First-principles data

V_C near the interface of SiO2 on polar 4H-SiC surfaces (interface model 3), SiC side of interface 1 between Si-face 4H-SiC(0001) and SiO2, depth 1.2 Å, site with bonds to 4 Si / r2SCAN (remark: one site in one model; a metastable level in HSE06; the defect moves or rebonds away from this site; the same calculation in HSE06 missed its lab check) / ε(+2/+1) − E_VBM, 4H-SiC 1.06 eV / ε(+1/0) − E_VBM, 4H-SiC 0.85 eV
C occupying one Si site near the interface between (0001)-oriented 4H-SiC and its Al2O3 overlayer, Al2O3/4H-SiC(0001) (Si face) interface 1, site in the 4H-SiC 3.4 Å from the interface, 4 C neighbours / HSE06 (remark: one site in one model; one charge is only metastable; this method missed its lab check) / ε(+1/0) − E_VBM, 4H-SiC -0.32 eV / depth of the +1/0 charge transition level below the conduction band edge of 4H-SiC 3.46 eV / (+1/0) charge transition level above the VBM of amorphous Al2O3 1.23 eV / (+1/0) charge transition level below the CBM of amorphous Al2O3 4.21 eV / ε(0/-1) − E_VBM, 4H-SiC 3.64 eV / depth of the 0/-1 charge transition level below the conduction band edge of 4H-SiC -0.50 eV